zinc-blende AlAs, aluminum-on-arsenic antisite, charge +4, atom: As with 5 Al at 2.47 to 2.64 Å, 2.6 Å from the defect by r2SCAN ΔSCF (remark: such values missed their lab check; one k-point can split like atoms by about 0.3 eV) => As 3d initial-state CLS vs. defect-free bulk 1.82 eV